Calculated properties

Task: estimate the GGA-PBEsol result for Au2Br4K5Rb in C2, monoclinic.
Answer: polycrystalline shear modulus in the Voigt-Reuss-Hill approximation 6.96 GPa, Young's modulus (Voigt–Reuss–Hill average) 17.91 GPa, maximum phonon frequency at Γ (simulation cell) 133.2 1/cm, excess enthalpy over a mechanical mixture of Immm Rb3AuBr2 and Immm K3AuBr2 1.554 meV/atom, Hill-averaged Poisson ratio 0.287 and aggregate compressional wave velocity VP 2.480 km s⁻¹

Task: estimate the MACE-MPA-0 (machine-learned potential) result for Hf4O3N2 in C2/m.
Answer: polycrystalline shear modulus in the Voigt-Reuss-Hill approximation 55.67 GPa, Young's modulus (Voigt–Reuss–Hill average) 143.9 GPa, maximum phonon frequency at Γ (simulation cell) 456.4 1/cm, excess enthalpy over a mechanical mixture of I4/m Hf4O5 and I4/m Hf4N5 -64.13 meV/atom, Hill-averaged Poisson ratio 0.293 and aggregate compressional wave velocity VP 4.055 km s⁻¹

Q: What does PET-OMat-S (machine-learned potential) give for La6Hf2Sc in Immm?
A: The polycrystalline shear modulus in the Voigt-Reuss-Hill approximation is 14.76 GPa, the Young's modulus (Voigt–Reuss–Hill average) is 38.46 GPa, the maximum phonon frequency at Γ (simulation cell) is 145.0 1/cm, the excess enthalpy over a mechanical mixture of Immm La2Sc and Immm La2Hf is -2.655 meV/atom, the Hill-averaged Poisson ratio is 0.303 and the aggregate compressional wave velocity VP is 2.690 km s⁻¹.

Q: What does GGA-PBEsol give for CsI2 in C2/m, monoclinic?
A: The polycrystalline shear modulus in the Voigt-Reuss-Hill approximation is 2.98 GPa, the Young's modulus (Voigt–Reuss–Hill average) is 7.96 GPa, the Hill-averaged Poisson ratio is 0.337, the aggregate compressional wave velocity VP is 1.747 km s⁻¹, the shear sound speed (polycrystalline) is 0.867 km s⁻¹ and the Debye temperature from elastic constants is 76.61 K.

Task: estimate the CHGNet 0.3.0 (machine-learned potential) result for O10TaV3 in P1, triclinic.
Answer: polycrystalline shear modulus in the Voigt-Reuss-Hill approximation 35.90 GPa, Young's modulus (Voigt–Reuss–Hill average) 90.61 GPa, maximum phonon frequency at Γ (simulation cell) 943.0 1/cm, excess enthalpy over a mechanical mixture of C2/c Ta2O5 and C2/c V2O5 3.043 meV/atom, Hill-averaged Poisson ratio 0.262 and aggregate compressional wave velocity VP 4.656 km s⁻¹

Task: estimate the PET-OMat-S (machine-learned potential) result for Nb6PbSn in Pm-3, cubic.
Answer: polycrystalline shear modulus in the Voigt-Reuss-Hill approximation 16.05 GPa, Young's modulus (Voigt–Reuss–Hill average) 46.37 GPa, maximum phonon frequency at Γ (simulation cell) 184.2 1/cm, excess enthalpy over a mechanical mixture of Pm-3n Nb3Sn and Pm-3n Nb3Pb 0.313 meV/atom, Hill-averaged Poisson ratio 0.445 and aggregate compressional wave velocity VP 4.113 km s⁻¹

Task: estimate the PET-OMAD-S (machine-learned potential) result for CaGaPd6Sr in Cm, monoclinic.
Answer: polycrystalline shear modulus in the Voigt-Reuss-Hill approximation 34.19 GPa, Young's modulus (Voigt–Reuss–Hill average) 92.57 GPa, maximum phonon frequency at Γ (simulation cell) 267.0 1/cm, excess enthalpy over a mechanical mixture of C2/m Ca2Pd6Ga and C2/m Sr2Pd6Ga 2.903 meV/atom, Hill-averaged Poisson ratio 0.354 and aggregate compressional wave velocity VP 4.212 km s⁻¹

Q: What does DFT-LDA give for Hf2TiS4Se2 in P-3m1?
A: The polycrystalline shear modulus in the Voigt-Reuss-Hill approximation is 33.51 GPa, the Young's modulus (Voigt–Reuss–Hill average) is 81.55 GPa, the elastic stiffness coefficient c11 is 141.1 GPa, the elastic stiffness coefficient c12 is 28.75 GPa and the elastic stiffness coefficient c13 is 16.13 GPa.

Task: estimate the PET-OMat-S (machine-learned potential) result for CoNiTa in I4mm, tetragonal.
Answer: polycrystalline shear modulus in the Voigt-Reuss-Hill approximation 55.37 GPa, Young's modulus (Voigt–Reuss–Hill average) 152.1 GPa, elastic stiffness coefficient c11 243.8 GPa, elastic stiffness coefficient c12 220.2 GPa, elastic stiffness coefficient c13 140.8 GPa and elastic stiffness coefficient c33 309.6 GPa

Task: estimate the PET-OMat-S (machine-learned potential) result for Be6NiZn in R-3m, rhombohedral.
Answer: polycrystalline shear modulus in the Voigt-Reuss-Hill approximation 58.84 GPa, Young's modulus (Voigt–Reuss–Hill average) 153.4 GPa, elastic stiffness coefficient c11 280.9 GPa, elastic stiffness coefficient c12 73.74 GPa, elastic stiffness coefficient c13 41.13 GPa and elastic stiffness coefficient c33 297.4 GPa

Task: estimate the PET-OMat-S (machine-learned potential) result for Nb5Pd2 in I4/mmm, tetragonal.
Answer: polycrystalline shear modulus in the Voigt-Reuss-Hill approximation 30.24 GPa, Young's modulus (Voigt–Reuss–Hill average) 85.72 GPa, elastic stiffness coefficient c11 224.6 GPa, elastic stiffness coefficient c12 165.8 GPa, elastic stiffness coefficient c13 134.8 GPa and elastic stiffness coefficient c33 241.1 GPa

Q: What does PET-OMAD-S (machine-learned potential) give for AlRh3Zn2 in Cmmm, orthorhombic?
A: The polycrystalline shear modulus in the Voigt-Reuss-Hill approximation is 90.19 GPa, the Young's modulus (Voigt–Reuss–Hill average) is 233.5 GPa, the Hill-averaged Poisson ratio is 0.295, the aggregate compressional wave velocity VP is 5.603 km s⁻¹, the shear sound speed (polycrystalline) is 3.023 km s⁻¹ and the Debye temperature from elastic constants is 426.4 K.

Q: What does MACE-MPA-0 (machine-learned potential) give for Ru4Co4Au in I4/mmm?
A: The polycrystalline shear modulus in the Voigt-Reuss-Hill approximation is 113.3 GPa, the Young's modulus (Voigt–Reuss–Hill average) is 289.2 GPa, the elastic stiffness coefficient c11 is 374.9 GPa, the elastic stiffness coefficient c12 is 108.8 GPa, the elastic stiffness coefficient c13 is 152.4 GPa and the elastic stiffness coefficient c33 is 356.5 GPa.

Q: What does GGA-PBEsol give for CdSe4TeZn4 in R3m, rhombohedral?
A: The polycrystalline shear modulus in the Voigt-Reuss-Hill approximation is 22.85 GPa, the Young's modulus (Voigt–Reuss–Hill average) is 60.50 GPa, the elastic stiffness coefficient c11 is 90.98 GPa, the elastic stiffness coefficient c12 is 40.42 GPa, the elastic stiffness coefficient c13 is 36.35 GPa and the elastic stiffness coefficient c33 is 108.3 GPa.

Task: estimate the PET-OMAD-S+D3(BJ) (machine-learned potential) result for Mo3S2Se3Te in Cm, monoclinic.
Answer: polycrystalline shear modulus in the Voigt-Reuss-Hill approximation 48.12 GPa, Young's modulus (Voigt–Reuss–Hill average) 118.3 GPa and Hill-averaged Poisson ratio 0.230

Q: What does PET-OMat-S (machine-learned potential) give for Ag4AlGa3Te8 in Cm?
A: The polycrystalline shear modulus in the Voigt-Reuss-Hill approximation is 12.94 GPa, the Young's modulus (Voigt–Reuss–Hill average) is 34.79 GPa, the maximum phonon frequency at Γ (simulation cell) is 320.4 1/cm, the excess enthalpy over a mechanical mixture of Pmn21 AgAlTe2 and Pmn21 AgGaTe2 is -0.519 meV/atom, the Hill-averaged Poisson ratio is 0.344 and the aggregate compressional wave velocity VP is 3.153 km s⁻¹.

Q: What does SevenNet-0 (machine-learned potential) give for CuIn2Mn in P4/mmm, tetragonal?
A: The polycrystalline shear modulus in the Voigt-Reuss-Hill approximation is 14.30 GPa, the Young's modulus (Voigt–Reuss–Hill average) is 40.23 GPa, the elastic stiffness coefficient c11 is 105.5 GPa, the elastic stiffness coefficient c12 is 46.96 GPa, the elastic stiffness coefficient c13 is 67.88 GPa and the elastic stiffness coefficient c33 is 73.33 GPa.

Q: What does SevenNet-0 (machine-learned potential) give for O8SiSn6 in F-43m, cubic?
A: The polycrystalline shear modulus in the Voigt-Reuss-Hill approximation is 12.91 GPa, the Young's modulus (Voigt–Reuss–Hill average) is 33.11 GPa, the elastic stiffness coefficient c11 is 37.96 GPa, the elastic stiffness coefficient c12 is 19.01 GPa, the elastic stiffness coefficient c44 is 15.89 GPa and the Hill-averaged Poisson ratio is 0.282.

Q: What does MACE-MPA-0 (machine-learned potential) give for AgBa4CuO8 in Cmmm, orthorhombic?
A: The polycrystalline shear modulus in the Voigt-Reuss-Hill approximation is 38.67 GPa, the Young's modulus (Voigt–Reuss–Hill average) is 100.8 GPa, the maximum phonon frequency at Γ (simulation cell) is 441.1 1/cm, the excess enthalpy over a mechanical mixture of I4/mmm Ba2CuO4 and I4/mmm Ba2AgO4 is -0.205 meV/atom, the Hill-averaged Poisson ratio is 0.304 and the aggregate compressional wave velocity VP is 4.697 km s⁻¹.

Task: estimate the PET-MAD-S 1.6 (machine-learned potential) result for MoNbSi2V in Cmmm, orthorhombic.
Answer: polycrystalline shear modulus in the Voigt-Reuss-Hill approximation 101.7 GPa, Young's modulus (Voigt–Reuss–Hill average) 256.2 GPa, maximum phonon frequency at Γ (simulation cell) 483.2 1/cm, excess enthalpy over a mechanical mixture of P4/mbm Nb2MoSi2 and P4/mbm V2MoSi2 9.170 meV/atom, Hill-averaged Poisson ratio 0.260 and aggregate compressional wave velocity VP 6.793 km s⁻¹

Q: What does MACE-MPA-0 (machine-learned potential) give for Si3VW4 in I4/mcm, tetragonal?
A: The polycrystalline shear modulus in the Voigt-Reuss-Hill approximation is 106.9 GPa, the Young's modulus (Voigt–Reuss–Hill average) is 285.9 GPa, the elastic stiffness coefficient c11 is 464.1 GPa, the elastic stiffness coefficient c12 is 234.3 GPa, the elastic stiffness coefficient c13 is 204.9 GPa and the elastic stiffness coefficient c33 is 430.1 GPa.

Task: estimate the PET-OMat-S (machine-learned potential) result for NbRu2NiAl2 in Amm2.
Answer: polycrystalline shear modulus in the Voigt-Reuss-Hill approximation 79.59 GPa, Young's modulus (Voigt–Reuss–Hill average) 210.2 GPa, Hill-averaged Poisson ratio 0.320, aggregate compressional wave velocity VP 6.129 km s⁻¹, shear sound speed (polycrystalline) 3.151 km s⁻¹ and Debye temperature from elastic constants 435.1 K

Task: estimate the PET-OMat-S (machine-learned potential) result for Ge3Se4Sn3Te2 in Cm, monoclinic.
Answer: polycrystalline shear modulus in the Voigt-Reuss-Hill approximation 15.89 GPa, Young's modulus (Voigt–Reuss–Hill average) 40.53 GPa, Hill-averaged Poisson ratio 0.275, aggregate compressional wave velocity VP 3.002 km s⁻¹, shear sound speed (polycrystalline) 1.672 km s⁻¹ and Debye temperature from elastic constants 182.8 K

Q: What does PET-MAD-S 1.6 (machine-learned potential) give for IrTiV3Zr in R3m, rhombohedral?
A: The polycrystalline shear modulus in the Voigt-Reuss-Hill approximation is 52.69 GPa, the Young's modulus (Voigt–Reuss–Hill average) is 141.7 GPa, the excess enthalpy over a mechanical mixture of R-3m Zr2V3Ir and R-3m Ti2V3Ir is 11.23 meV/atom, the Hill-averaged Poisson ratio is 0.344, the aggregate compressional wave velocity VP is 5.136 km s⁻¹ and the shear sound speed (polycrystalline) is 2.502 km s⁻¹.